First-principles data

r²SCAN+rVV10 gives P21/c HfO2 co-doped with 6.25% Al on the cation sublattice and 3.12% H on the anion sublattice (stress-free, one quasi-random Hf30Al2O62H2 cell) (remark: not checked against measurements) a shortest edge length of the pseudo-cubic unit cell of 5.097 Å, a middle pseudocubic lattice parameter of 5.139 Å and a longest edge of the pseudocubic cell of 5.256 Å.